First-principles data

formula & space group & system & theory & mobility of electrons from a full-matrix-element calculation [cm²/Vs] \\
\hline
PbBiTeI3 & P3m1 & carriers: electrons & full matrix elements in PBEsol, on HSE06's bands & 93 \\
tetragonal barium cyanamide & - & carriers: electrons & full matrix elements in PBEsol, on HSE06's bands & 24 \\